Calculated properties

GeBiSb₃Te₇ (space group No. 156), +2% biaxial strain in the (0001) plane; DFT (LDA) (remark: doubtful: the gap is so narrow that the bands may be crossed or inverted); computed lowest direct band-gap energy E_dir 0.091 eV
AlVO4 (space group P-421m), at 8 GPa; DFT-PBE; computed lowest direct band-gap energy E_dir 1.081 eV